Simulation summary

formula & space group & case & functional & remark & result \\
\hline
alpha-Al2O3 & R-3c & Hf on Al's site next to interstitial O, in its lowest form at each charge & DFT-r2SCAN & not checked against measurements & lowest principal value of the elastic dipole (positive if it expands the crystal) (charge -1, Fermi level at the valence band top) 18.3 eV; middle principal value of the elastic dipole (positive if it expands the crystal) (charge -1, Fermi level at the valence band top) 32.4 eV; highest principal value of the elastic dipole (positive if it expands the crystal) (charge -1, Fermi level at the valence band top) 38.0 eV \\
wurtzite GaN & P6$_{3}$mc & complex formed by Ga-site B and Ga-site Fe (B$_\text{Ga}$–Fe$_\text{Ga}$), lowest-energy structure taken separately for each charge & DD-r2SCAN & not checked against measurements & lowest principal value of the elastic dipole (positive if it expands the crystal) (charge 0) -16.1 eV; middle principal value of the elastic dipole (positive if it expands the crystal) (charge 0) -16.0 eV; highest principal value of the elastic dipole (positive if it expands the crystal) (charge 0) -14.6 eV \\
monoclinic HfO2 & P21/c & C on O's site next to Sc on Hf's site, in its lowest form at each charge & DFT-r2SCAN & not checked against measurements & lowest principal value of the elastic dipole (positive if it expands the crystal) (charge +3, Fermi level at the valence band top) 0.0 eV; middle principal value of the elastic dipole (positive if it expands the crystal) (charge +3, Fermi level at the valence band top) 8.6 eV; highest principal value of the elastic dipole (positive if it expands the crystal) (charge +3, Fermi level at the valence band top) 10.7 eV \\
4H-SiC & - & complex formed by C-site S and Si-site vanadium, lowest-energy structure taken separately for each charge & DFT-HSE06 & not checked against measurements & lowest principal value of the elastic dipole (positive if it expands the crystal) (charge +2, Fermi level at the valence band top) 0.9 eV; middle principal value of the elastic dipole (positive if it expands the crystal) (charge +2, Fermi level at the valence band top) 24.0 eV; highest principal value of the elastic dipole (positive if it expands the crystal) (charge +2, Fermi level at the valence band top) 24.4 eV \\
wurtzite AlN & P6$_{3}$mc & complex formed by N-site C and Al-site Mg (C$_\text{N}$–Mg$_\text{Al}$), lowest-energy structure taken separately for each charge & DFT-HSE06 & the spin is unsure; not checked against measurements & lowest principal value of the elastic dipole (positive if it expands the crystal) (charge 0) 7.4 eV; middle principal value of the elastic dipole (positive if it expands the crystal) (charge 0) 10.6 eV; highest principal value of the elastic dipole (positive if it expands the crystal) (charge 0) 17.4 eV \\
β-Ga$_{2}$O$_{3}$ & - & complex formed by Ga-site Mg and Ga-site Si (Mg$_\text{Ga}$–Si$_\text{Ga}$), lowest-energy structure taken separately for each charge & DFT-r2SCAN & not checked against measurements & lowest principal value of the elastic dipole (positive if it expands the crystal) (charge 0) -4.2 eV; middle principal value of the elastic dipole (positive if it expands the crystal) (charge 0) -2.3 eV; highest principal value of the elastic dipole (positive if it expands the crystal) (charge 0) -0.7 eV \\
monoclinic ZrO$_{2}$ & - & complex formed by Zr-site Ge and Zr-site La (Ge$_\text{Zr}$–La$_\text{Zr}$), lowest-energy structure taken separately for each charge & DFT-HSE06 & the pair may not be bound; not checked against measurements & lowest principal value of the elastic dipole (positive if it expands the crystal) (charge -3, Fermi level at the valence band top) 26.5 eV; middle principal value of the elastic dipole (positive if it expands the crystal) (charge -3, Fermi level at the valence band top) 28.8 eV; highest principal value of the elastic dipole (positive if it expands the crystal) (charge -3, Fermi level at the valence band top) 39.3 eV \\